Compound & Space group & System & Theory & Remark & Result \\
\hline
InSb3P2As2 & Cm, no. 8 & on the lattice of InGa3P2As2 & GAM & - & near-Fermi-level density of states (DOS, window half-width ≈ 0.2 eV) 0.344 states/eV per atom \\
ordered VS0.5Te1.5 & P-3m1, no. 164 & - & HSE06 & doubtful: it includes the strain energy of another functional's geometry & enthalpy of formation -0.58 eV per atom \\
Zr2CO & R-3m, no. 166 & at 2 GPa & r2SCAN+rVV10 & - & volume per atom 12.5 Å3/atom \\
Cs2SiCl5Br & I4mm & on the lattice of Cs2GeCl5Br & r2SCAN & - & average nearest-neighbour interatomic distance 2.578 Å; mean bond length between the Si site and its 6 nearest neighbours 2.266 Å \\
ordered Sr0.25Ca0.75O & Pm-3m, no. 221 & +3% biaxial strain in the (001) plane & PBEsol+D3(BJ) & - & lowest zone-center optical phonon frequency (negative if imaginary) 122.1 cm^-1; one-third of the trace of the high-frequency dielectric tensor 3.860; zero-frequency electronic refractive index (directional average) 1.965; Δn (ne − no) 0.010 \\
InGa2Sb3 & P63mc & - & PBEsol & - & enthalpy of formation -0.07 eV per atom \\
lithium titanium nitride Li2TiN2 & P-3m1, no. 164 & - & PET-MAD-S 1.6 (machine-learned potential) & - & volume per atom 8.8 Å3/atom \\
intermetallic ScAgCd2 & Fm-3m, no. 225 & +0.8% biaxial strain in the (111) plane & HSE06 & - & calculated electronic band gap 0.00 eV \\
MgPtPd2 & P4/mmm & +2% biaxial strain in the (001) plane, other dimensions held & PET-OMat-S (machine-learned potential) & - & strain energy per atom 10.73 meV per atom; mean in-plane normal stress in the tension-positive convention 5.200 GPa \\
cobalt boride CoB & I4_1/amd, no. 141 & - & r2SCAN & - & enthalpy of formation -0.26 eV per atom \\
Au3Sn6Bi2Sb & C2/m & - & PBEsol & - & near-Fermi-level density of states (DOS, window half-width ≈ 0.4 eV) 0.492 states/eV per atom; max. Γ phonon freq. (computed cell) 130.3 cm^-1; AuSn2Sb–AuSn2Bi mixing energy (R-3m endmembers as reference) 0.996 meV per atom \\
Ca3SeC3 & Cmmm & +0.5% uniaxial strain along [010] & PBEsol & - & strain energy per atom 0.230 meV per atom; stress along the uniaxial loading direction (positive for tension) 0.793 GPa \\